Calculated properties

compound & symmetry & case & theory & remark & result \\
\hline
Ta$_{3}$Nb$_{2}$C$_{5}$ & Immm, orthorhombic & (001) surface, film thickness 15.7 Å & BEEF-vdW & doubtful: it includes the strain energy of another functional's geometry & surface energy 3.45 J/m2 \\
SnGe$_{2}$SiSe$_{8}$ & P2, monoclinic & substitutional Cl impurity at the Se site (next to 1 Si and 1 Sn), site fraction 1/16 & evGW@r²SCAN & - & theoretical widest gap near the Fermi level 1.359 eV; theoretical gap between filled and empty levels 1.359 eV \\
HfMnIr$_{2}$ & Fm$\bar{3}$m, cubic & (110) surface, film thickness 8.9 Å & r²SCAN+rVV10 & - & net magnetic moment 1.11 μB/atom \\
Fr2NaRhF6 & Fm-3m & - & DD-r²SCANH & - & theoretical widest gap near the Fermi level 7.314 eV; theoretical gap between filled and empty levels 7.314 eV \\
Au2Cu2Sn3Bi & P3m1 & (11-20) surface, 10.7 Å film & PBEsol & - & work function 4.37 eV \\
Na2SeS & P63mc & - & PBEsol & - & density 2.821 g/cm³; mean distance to the nearest neighbour 2.608 Å; lattice constant a 4.554 Å; lattice constant c 10.29 Å; mean distance from Se to its nearest neighbour 2.312 Å; mean distance from S to its nearest neighbour 2.312 Å \\
Mg$_{2}$Cd$_{4}$Hg$_{2}$AsTe$_{7}$ & P1, triclinic & distant pair & PBEsol & - & interaction energy of the pair (negative for attraction) -0.036 eV \\
iron metagermanate clinopyroxene & - & - & PBEsol+DMFT & - & largest lasting moment of a d shell in the paramagnet 3.860 μB; largest instantaneous moment of a d shell 3.879 μB \\
YFeF6 & - & Co substituting for Fe in a sheet, 25% Co & HSE06 & - & theoretical widest gap near the Fermi level 4.024 eV; theoretical gap between filled and empty levels 4.024 eV; net spin moment of the cell 19 μB; largest spin moment on one atom 4.281 μB \\
HfSTe & P3m1 & sheet, 2 layers & HSE12s & - & theoretical smallest direct gap 1.193 eV \\
Fe$_{2}$Ni$_{5}$ & C2/c, monoclinic & - & PBEsol & - & bulk modulus 219 GPa \\
Rb2Cd2OSe2 & C2/m & - & r²SCAN+D4 & - & mean electron effective mass 0.23 m_e \\
Y$_{2}$IrGa$_{3}$ & P6$_{3}$/mmc, hexagonal & (10$\bar{1}$0) surface, film thickness 9.4 Å & r²SCAN & - & mean distance to the nearest neighbour 2.762 Å; distance between the film's outermost nuclei 8.155 Å; shortest distance between two atoms 2.609 Å \\
AgZnGaTe3 & Cm & (010) surface, 8.7 Å film & HSE06 & - & mean distance to the nearest neighbour 2.618 Å; distance between the film's outermost nuclei 7.290 Å; shortest distance between two atoms 2.546 Å \\
Mg$_{4}$AsSe$_{2}$I & I$\bar{4}$, tetragonal & - & PBEsol & - & mean electron effective mass 0.16 m_e \\
Ta$_{2}$VMo$_{3}$ & P4/mmm, tetragonal & (110) surface, film thickness 8.9 Å & PBEsol & - & surface energy 2.90 J/m2 \\